First-principles data

Crystal & System & Functional & Remark & Theoretical intrinsic coercivity from the steepest slope of the polarization-reversal path, forward [MV/cm] & Intrinsic coercive field from the maximum slope of the switching path, backward [MV/cm] \\
\hline
wurtzite AlN with 8.33% Mg and 8.33% Si on the cation sublattice & (0001) film, -1% biaxial strain, Al$_{40}$Mg$_4$Si$_4$N$_{48}$ SQS cell, homogeneous polarization switching via the h-BN-like structure & r²SCAN & the same calculation in r2SCAN+rVV10 missed its lab check; real films switch at far lower fields & 42.7 & 42.5 \\
Hf$_{0.5}$Zr$_{0.5}$O$_2$ in the polar orthorhombic phase (space group Pca2_1, No. 29) with uncompensated V_O on 1.56% of O sites & (001) film with ε$_{xx}$ = ε$_{yy}$ = +2% in the film plane, one Hf$_{16}$Zr$_{16}$O$_{63}$ SQS supercell, homogeneous reversal, former spacer layers carrying the polarization afterwards and former polar layers acting as spacers & LDA & the same calculation in r2SCAN+rVV10 missed its lab check; real films switch at far lower fields & 31.4 & 30.0 \\
Mg- and Nb-codoped o-HfO$_2$ (Pca2₁), Mg at 6.25% and Nb at 12.5% of the cation sublattice & zero stress, one Hf$_{26}$Nb$_4$Mg$_2$O$_{64}$ SQS supercell, coherent switching path through the t-phase & r²SCAN & the same calculation in r2SCAN+rVV10 missed its lab check; the tetragonal structure is distorted; real films switch at far lower fields & 10.5 & 12.0 \\
Al- and V-codoped o-HfO$_2$ (Pca2₁), Al at 3.12% and V at 3.12% of the cation sublattice & fully relaxed, one Hf$_{30}$AlVO$_{64}$ SQS, uniform shift-across (SA) switching path through Pbcm, O passing through the cation planes & LDA & the same calculation in r2SCAN+rVV10 missed its lab check; real films switch at far lower fields & 16.0 & 15.8 \\
ZrO$_2$, polar orthorhombic phase (Pca21) & (011) film, -3% biaxial strain, homogeneous switching with exchange of the polar and spacer layers & LDA & the same calculation in r2SCAN+rVV10 missed its lab check; real films switch at far lower fields & 10.2 & 10.0 \\
wurtzite Al$_{0.75}$Sc$_{0.25}$N with 4.17% Zn and 4.17% Zr on the cation sublattice & stress-free, single Al$_{32}$Sc$_{12}$Zr$_2$Zn$_2$N$_{48}$ special quasirandom structure, collective polarization reversal through the hexagonal-BN-like intermediate & r²SCAN+rVV10 & this method missed its lab check; real films switch at far lower fields & 14.0 & 13.4 \\
polar Pca2₁ phase of ZrO$_2$ with 6.25 cat.% La and compensating vacancies on 1.56% of O sites & (111) layer under equibiaxial strain of -1%, one Zr$_{30}$La$_2$O$_{63}$ special quasi-random cell, domain-wall-free switching through Pbcm with oxygen displaced across the cation layers & r²SCAN+rVV10 & this method missed its lab check; real films switch at far lower fields & 13.9 & 13.1 \\
polar Pca2₁ phase of ZrO$_2$ with 6.25 cat.% Ga and compensating vacancies on 1.56% of O sites & (001) film with ε$_{xx}$ = ε$_{yy}$ = -3% in the film plane, one Zr$_{30}$Ga$_2$O$_{63}$ SQS supercell, homogeneous reversal, former spacer layers carrying the polarization afterwards and former polar layers acting as spacers & r²SCAN+rVV10 & this method missed its lab check; real films switch at far lower fields & 10.1 & 6.1 \\
polar orthorhombic (Pca21) Hf0.5Zr0.5O2 with Ge on 3.12% of the cation sites and Ti on 3.12% of the cation sites & stress-free, one quasi-random Hf15Zr15GeTiO64 cell, uniform polarization reversal with the polar and spacer layers swapping roles & LDA & the same calculation in r2SCAN+rVV10 missed its lab check; another path to the same state is lower; real films switch at far lower fields & 16.6 & 17.0 \\
wurtzite ZnO with scandium substituted on 12.5% of cation sites and a compensating cation-vacancy concentration of 6.25% of cation sites & stress-free, single Zn$_{39}$Sc$_6$O$_{48}$ special quasirandom structure, collective polarization reversal through the hexagonal-BN-like intermediate & LDA & the same calculation in r2SCAN+rVV10 missed its lab check; real films switch at far lower fields & 9.7 & 6.1 \\
ZrO$_2$ (Pca2₁) doped with Ti at 12.5% of the cation sublattice & (111) layer under equibiaxial strain of 0%, one Zr$_{28}$Ti$_4$O$_{64}$ special quasi-random cell, domain-wall-free switching through Pbcm with oxygen displaced across the cation layers & PBEsol & the same calculation in r2SCAN+rVV10 missed its lab check; real films switch at far lower fields & 12.3 & 12.7 \\
polar Pca2₁ phase of Hf$_{0.5}$Zr$_{0.5}$O$_2$ with 12.5 cat.% Tm and compensating vacancies on 3.12% of O sites & fully relaxed, one Hf$_{14}$Zr$_{14}$Tm$_4$O$_{62}$ SQS, uniform shift-across (SA) switching path through Pbcm, O passing through the cation planes & PBEsol & the same calculation in r2SCAN+rVV10 missed its lab check; real films switch at far lower fields & 24.3 & 29.6 \\
Ca-doped wurtzite ZnO with Ca on 8.33% of cation sites & (0001) film, +2% biaxial strain, Zn$_{44}$Ca$_4$O$_{48}$ SQS cell, homogeneous polarization switching via the h-BN-like structure & r²SCAN+rVV10 & this method missed its lab check; real films switch at far lower fields & 17.2 & 17.2 \\
Mg-doped wurtzite ZnS with Mg on 8.33% of cation sites & stress-free, single Zn$_{44}$Mg$_4$S$_{48}$ special quasirandom structure, collective polarization reversal through the hexagonal-BN-like intermediate & LDA & the same calculation in r2SCAN+rVV10 missed its lab check; real films switch at far lower fields & 39.5 & 39.8 \\
wurtzite GaN with Sr on 8.33% of the cation sites and Si on 8.33% of the cation sites & stress-free, one quasi-random Ga40Sr4Si4N48 cell, uniform polarization reversal through the layered hexagonal structure & PBEsol & the same calculation in r2SCAN+rVV10 missed its lab check; real films switch at far lower fields & 43.4 & 45.8 \\
Ba- and Ta-codoped o-Hf$_{0.5}$Zr$_{0.5}$O$_2$ (Pca2₁), Ba at 3.12% and Ta at 6.25% of the cation sublattice & mechanically free, single SQS configuration Zr$_{15}$Hf$_{14}$Ta$_2$BaO$_{64}$, uniform polarization flip, spacer layers turn polar and polar layers turn into spacers & LDA & the same calculation in r2SCAN+rVV10 missed its lab check; real films switch at far lower fields & 12.9 & 13.4 \\
wurtzite Zn0.67Mg0.33O with Ca on 16.7% of the cation sites & stress-free, one quasi-random Zn24Mg16Ca8O48 cell, uniform polarization reversal through the layered hexagonal structure & r²SCAN+rVV10 & this method missed its lab check; probably an upper bound; real films switch at far lower fields & 6.5 & 7.4 \\
polar Pca2₁ phase of Hf$_{0.25}$Zr$_{0.75}$O$_2$ with 3.12 cat.% Sr and compensating vacancies on 1.56% of O sites & mechanically free, single SQS configuration Zr$_{24}$Hf$_7$SrO$_{63}$, uniform polarization flip, spacer layers turn polar and polar layers turn into spacers & r²SCAN & the same calculation in r2SCAN+rVV10 missed its lab check; real films switch at far lower fields & 10.1 & 8.9 \\
wurtzite AlN with Ca on 16.7% of the cation sites and Ti on 16.7% of the cation sites & (0001) film at +2% biaxial strain, one quasi-random Al32Ca8Ti8N48 cell, uniform polarization reversal through the layered hexagonal structure & LDA & the same calculation in r2SCAN+rVV10 missed its lab check; real films switch at far lower fields & 18.6 & 17.3 \\
Nd-doped wurtzite AlN with Nd on 4.17% of cation sites & stress-free, single Al$_{46}$Nd$_2$N$_{48}$ special quasirandom structure, collective polarization reversal through the hexagonal-BN-like intermediate & PBEsol & the same calculation in r2SCAN+rVV10 missed its lab check; real films switch at far lower fields & 27.8 & 28.5 \\
HfO$_2$ (Pca2₁) doped with Ce at 12.5% of the cation sublattice & (111) film with ε$_{xx}$ = ε$_{yy}$ = +2% in the film plane, one Hf$_{28}$Ce$_4$O$_{64}$ SQS supercell, homogeneous reversal, former spacer layers carrying the polarization afterwards and former polar layers acting as spacers & r²SCAN & the same calculation in r2SCAN+rVV10 missed its lab check; another path to the same state is lower; real films switch at far lower fields & 9.1 & 8.5 \\
Cd-doped wurtzite ZnO with Cd on 8.33% of cation sites & (0001) film, +3% biaxial strain, Zn$_{44}$Cd$_4$O$_{48}$ SQS cell, homogeneous polarization switching via the h-BN-like structure & LDA & the same calculation in r2SCAN+rVV10 missed its lab check; real films switch at far lower fields & 16.4 & 16.4 \\
polar orthorhombic (Pca21) ZrO2 with Al on 3.12% of the cation sites and H on 1.56% of the anion sites & stress-free, one quasi-random Zr31AlO63H cell, uniform polarization reversal with oxygen crossing the cation planes, through Pbcm & PBEsol & the same calculation in r2SCAN+rVV10 missed its lab check; real films switch at far lower fields & 14.2 & 12.1 \\
Hf$_{0.5}$Zr$_{0.5}$O$_2$, polar orthorhombic phase (Pca21) & (011) film, +2% biaxial strain, Hf$_{16}$Zr$_{16}$O$_{64}$ SQS cell, homogeneous polarization switching via the tetragonal phase & PBEsol & the same calculation in r2SCAN+rVV10 missed its lab check; the tetragonal structure is distorted; real films switch at far lower fields & 12.9 & 12.9 \\
Al- and Ta-codoped o-HfO$_2$ (Pca2₁), Al at 6.25% and Ta at 6.25% of the cation sublattice & (001) film with ε$_{xx}$ = ε$_{yy}$ = 0% in the film plane, one Hf$_{28}$Al$_2$Ta$_2$O$_{64}$ SQS supercell, homogeneous reversal, former spacer layers carrying the polarization afterwards and former polar layers acting as spacers & r²SCAN & the same calculation in r2SCAN+rVV10 missed its lab check; real films switch at far lower fields & 21.8 & 19.4 \\
wurtzite GaN with 37.5% Mg and 12.5% W on the cation sublattice & stress-free, single Ga$_{24}$Mg$_{18}$W$_6$N$_{48}$ special quasirandom structure, collective polarization reversal through the hexagonal-BN-like intermediate & r²SCAN+rVV10 & this method missed its lab check; an electronic state is unsure; real films switch at far lower fields & 14.7 & 12.7 \\
polar Pca2₁ phase of Hf$_{0.5}$Zr$_{0.5}$O$_2$ with 6.25 cat.% Ba and compensating vacancies on 3.12% of O sites & (111) layer under equibiaxial strain of 0%, one Hf$_{15}$Zr$_{15}$Ba$_2$O$_{62}$ special quasi-random cell, domain-wall-free switching through Pbcm with oxygen displaced across the cation layers & r²SCAN & the same calculation in r2SCAN+rVV10 missed its lab check; real films switch at far lower fields & 18.3 & 16.4 \\
Se-for-anion substituted Pca21 Hf$_{0.5}$Zr$_{0.5}$O$_2$, 1.56% of the anion sites & zero stress, one Hf$_{16}$Zr$_{16}$O$_{63}$Se SQS supercell, coherent switching path through the t-phase & r²SCAN & the same calculation in r2SCAN+rVV10 missed its lab check; the tetragonal structure is distorted; real films switch at far lower fields & 15.2 & 12.1 \\
HfO$_2$ (Pca2₁) doped with Ti at 12.5% of the cation sublattice & (111) film with ε$_{xx}$ = ε$_{yy}$ = -2% in the film plane, one Hf$_{28}$Ti$_4$O$_{64}$ SQS supercell, homogeneous reversal, former spacer layers carrying the polarization afterwards and former polar layers acting as spacers & LDA & the same calculation in r2SCAN+rVV10 missed its lab check; real films switch at far lower fields & 14.6 & 12.7 \\
wurtzite AlN with Be on 25% of the cation sites and Ti on 25% of the cation sites & stress-free, one quasi-random Al24Be12Ti12N48 cell, uniform polarization reversal through the layered hexagonal structure & r²SCAN+rVV10 & this method missed its lab check; real films switch at far lower fields & 12.2 & 10.3 \\
wurtzite AlN with 16.7% Mg and 16.7% Si on the cation sublattice & (0001) film, -2% biaxial strain, Al$_{32}$Mg$_8$Si$_8$N$_{48}$ SQS cell, homogeneous polarization switching via the h-BN-like structure & r²SCAN & the same calculation in r2SCAN+rVV10 missed its lab check; real films switch at far lower fields & 47.2 & 48.6 \\
polar orthorhombic (Pca21) Hf0.5Zr0.5O2 with Ca on 6.25% of the cation sites and compensating vacancies on 3.12% of the O sites & (001) film at 0% biaxial strain, one quasi-random Hf15Zr15Ca2O62 cell, uniform polarization reversal through the tetragonal structure & PBEsol & the same calculation in r2SCAN+rVV10 missed its lab check; real films switch at far lower fields & 8.1 & 2.7 \\